Crystal, Symmetry, System, Theory, Softest optical mode frequency at q = 0 (negative if unstable) [cm⁻¹]
tetragonal Ti4O5, I4/m, -, GFN1-xTB (tight binding), 119.0
tetragonal Cu6S2Se, I4/mmm, -, DFT (PBEsol), 25.57
YbHgSn, P63mc, +2% biaxial strain in the (0001) plane, MACE-MPA-0 (machine-learned potential), 51.71
Ta5W, P-3m1, -, hybrid DFT (HSE06), 105.6